First-principles data

Within r2SCAN meta-GGA, O vacancy in the vicinity of the a-In2O3/a-HfO2 interface (5.4 Å deep in a-HfO2, measured from interface 1) (remark: one site in one model; one charge is only metastable; the defect moves or rebonds away from this site; a lower structure may be missing; the same calculation in HSE06 missed its lab check) is found to have a +2/+1 CTL referenced to the VBM of amorphous In2O3 of 4.18 eV and a +2/0 CTL referenced to the VBM of amorphous In2O3 of 3.23 eV.